Computed values

Calculations on Sc6SiGe2Br6 in C2/m with r²SCAN+D3(BJ) yield a Sc2GeBr2–Sc2SiBr2 mixing energy (R-3m endmembers as reference) of 0.110 meV atom⁻¹.